Calculated properties

Compound; Symmetry; Case; Method; Remark; Result; observed
MoReS4; -; neutral antisite Mo on the Re sublattice (site 2 of 2) in a sheet, supercell of 36 atoms; HSE06 hybrid DFT; doubtful: a missing or small moment may come from starting with too little spin, or none; "calculated largest gap near EF 0.719 eV; calculated occupied-unoccupied gap 0.000 eV"; -
CdZn7O8; P3m1; -; DSH; -; "calculated largest gap near EF 2.565 eV; calculated occupied-unoccupied gap 2.565 eV"; -
Cd5HgS3Se3; P3m1; neutral missing Se atom (next to 1 Cd and 3 Hg), supercell of 48 atoms; HISS+SOC; doubtful: the k-points may have missed a band edge, or a crossing of bands; "calculated largest gap near EF 1.297 eV; calculated occupied-unoccupied gap 1.297 eV"; -
beta-As2Te3; R-3m; Zr substituting for Te (6-fold site), 1 in 21; HSE06+D3(BJ); doubtful: the k-points may have missed a band edge, or a crossing of bands; "calculated largest gap near EF 0.464 eV; calculated occupied-unoccupied gap 0.464 eV"; undoped As2Te3 (C2/m): band gap = 1.0 eV (298 K)
MgCd2HgSe4; I-42m; -; B3LYP; -; "calculated largest gap near EF 1.819 eV; calculated occupied-unoccupied gap 1.819 eV"; -
ScTaO4; Pmn21; -; r2SCAN meta-GGA; -; "calculated largest gap near EF 4.651 eV; calculated occupied-unoccupied gap 4.651 eV"; -
InGa6P2As5; Cm; neutral missing Ga atom (site 1 of 6), supercell of 28 atoms; DFT (PBEsol); -; "calculated largest gap near EF 0.441 eV; calculated occupied-unoccupied gap 0.000 eV"; -
BaAl2S2Se2; Cccm; neutral missing Se atom, supercell of 42 atoms; PBEsol0; -; "calculated largest gap near EF 3.751 eV; calculated occupied-unoccupied gap 3.751 eV"; -
Pb3Se2Te; P2/m; neutral missing Te atom, supercell of 24 atoms; HSE06 hybrid DFT; -; "calculated largest gap near EF 0.494 eV; calculated occupied-unoccupied gap 0.194 eV"; -
ScVCr2O6; R3; -; HSE06 hybrid DFT; -; "calculated largest gap near EF 2.912 eV; calculated occupied-unoccupied gap 2.912 eV; largest on-site spin moment 2.598 μB"; -
MgPb2SnTe4; P2/m; neutral missing Pb atom (site 2 of 2), supercell of 32 atoms; HSE06 hybrid DFT; -; "calculated largest gap near EF 0.547 eV; calculated occupied-unoccupied gap 0.000 eV"; -
Ta2O5; Pmmn; Ge substituting for O (site 1 of 3), 2.5% Ge; HSE06 hybrid DFT; -; "calculated largest gap near EF 1.453 eV; calculated occupied-unoccupied gap 1.226 eV"; undoped Ta2O5 (phase not stated): band gap = 4.2 eV (300 K)